Simulation summary

We ran r2SCAN+rVV10 on a free-standing (101) film of 3 cation layers cut from tetragonal (P42/nmc) ZrO2 (indexed on a 3.6 × 3.6 × 5.2 Å cell, with 4 × (O replaced by 2 F) on each face per 45 Å² cell) (remark: not checked against measurements; it may have no barrier to the lower form; only metastable) and found that its relative energy (vs. this slab's lowest-energy structure found) is 163 meV per cation.
We ran r2SCAN+rVV10 on an isolated slab with 8 metal-atom layers built from bulk P42/nmc Hf0.5Zr0.5O2 in the (112) orientation (indexed with a = 3.6 Å, b = 3.6 Å, c = 5.2 Å, alternating Hf/Zr layers, coverage of 3 HF per 37 Å² surface cell on each side) (remark: not checked against measurements; it may have no barrier to the lower form; only metastable) and found that its relative energy (vs. this slab's lowest-energy structure found) is 60 meV per cation.